{"formula": "a-InGaZnO (In:Ga:Zn = 1:3:2) with one O atom replaced by N", "case": "at an O site originally bonded to Ga at 1.84 Å, Zn at 1.88 Å, In at 2.22 Å", "xc": "HSE06 (relaxed in HSE06)", "remark": "a learned potential made the glass; not checked against measurements, and a related check on crystals missed; one site in one model", "V_O filling energy per ½N2 (charge 0 vacant, -1 occupied, ε_F at the CBM, negative if energy is released) [eV]": -0.60, "V_O filling energy per ½N2 (charge +2 vacant, -1 occupied, ε_F at the CBM, negative if energy is released) [eV]": -1.53}